Computed values

## ε-elemental iron, +1.5% biaxial strain in (0001), no Poisson relaxation
GGA-PBEsol results
min. optical phonon freq. at Γ (imag. as negative): 239.4 cm^-1

## Ba₂LaSbO₆ [#148]
PET-OMat-S (machine-learned potential) results
min. optical phonon freq. at Γ (imag. as negative): 48.36 cm^-1